DFT results

TiO₂ in the rutile structure with Ti partially replaced by Ta and Li (3 and 1, respectively, in 16 formula units), lowest-energy config. found, stress = 0, SG Cm, ideal rutile axes, a ≤ b by PBEsol on r²SCAN+rVV10 geometries (remark: not checked against measurements; the rutile cell can't hold a distortion that may lower it) -> avg. Li Born effective charge (BEC, aa component) 1.29 e, site-averaged b-axis Born effective charge of lithium 1.29 e, average c-axis Born charge of lithium 1.36 e, avg. O Born effective charge (BEC, aa component) -3.00 e, site-averaged b-axis Born effective charge of oxygen -3.00 e, average c-axis Born charge of oxygen -3.56 e